DFT results

Calculations on an O atom (bonded to 1 Ga and 2 Zn; 3.25 Å from the defect) at interstitial H (charge +1; as a hydroxyl; nearest metals Ga at 2.4 Å, Zn at 2.5 Å, Ga at 2.7 Å, Ga at 3.4 Å and Zn at 3.5 Å) in amorphous InGaZnO4 of low density (5.24 g/cm³) with r2SCAN meta-GGA (remark: such values missed their lab check; a learned potential made the glass) yield a ¹⁷O quadrupole coupling C_Q (eQV_zz/h) of 5.07 MHz and a η (EFG) of 0.13.